Computed values

When Mg6Ag2Zn (Immm) is calculated with DFT (r2SCAN), the optical dielectric constant (real part, 633 nm) is -28 and the imaginary part of the dielectric function at 633 nm is 17.